Simulation summary

compound, case, method, remark, calculated gamma-point energy gap of the simulation cell before exposure to the molecule [eV], calculated Γ-point band gap of the supercell in the pre-reaction complex [eV]
amorphous-phase Y2O3, "reaction Y-O + NH3 → Y-NH2 + H-O of one molecule with one Y-O bond, one bond selected for low ETS, r = 2.19 Å, CN(attacked Y) = 6 O, CN(leaving O) = 3 Y, θ(Y–O–Y) = 113° and 124° relative to the bond", PBE0-D3(BJ) on r2SCAN+rVV10 geometries, a learned potential made the glass, 5.98, 5.90